First-principles data

According to HSE06, a (100)-oriented film of BaRuIrAs$_2$ (≈8-Å-thick layer) has a density of states within about 0.2 eV of the Fermi level of 0.369 states/eV per atom.
According to optB86b-vdW, the (0001) surface plane of hexagonal Hf$_2$Se [P6$_3$/mmc] (d$_{slab}$ = 12.2 Å) has a density of states within about 0.2 eV of the Fermi level of 1.297 states/eV per atom.
At the r²SCAN level, the (1 1 0) surface plane of tetragonal Pt$_5$Au [P4/mmm] (d$_{slab}$ = 5.9 Å) (remark: doubtful) shows a density of states within about 0.2 eV of the Fermi level of 1.454 states/eV per atom.
According to PBEsol, the (1 0 1) surface plane of tetragonal FeRh$_4$ [I4/mmm] (d$_{slab}$ = 7.9 Å) (remark: not the ground state) has a density of states within about 0.2 eV of the Fermi level of 1.473 states/eV per atom, a spin polarisation near the Fermi level of 7.76 % and a largest spin moment on one atom of 2.787 μB.
At the LDA level, the (110) surface of LaYNiCu [Amm2] (8.5 Å film) shows a density of states within about 0.2 eV of the Fermi level of 1.054 states/eV per atom.
At the PBEsol level, the (0 0 1) surface plane of orthorhombic Ca$_2$AgIn [Pmma] (d$_{slab}$ = 10.5 Å) (remark: doubtful) shows a density of states within about 0.2 eV of the Fermi level of 0.808 states/eV per atom.
According to PBEsol, the (1 0 0) surface plane of orthorhombic WRh [Pmma] (d$_{slab}$ = 13.2 Å) has a density of states within about 0.2 eV of the Fermi level of 0.751 states/eV per atom.
At the r²SCAN level, the (0 1 0) surface plane of orthorhombic Sc$_5$ZrRh$_6$ [Cmmm] (d$_{slab}$ = 6.7 Å) shows a density of states within about 0.2 eV of the Fermi level of 0.651 states/eV per atom.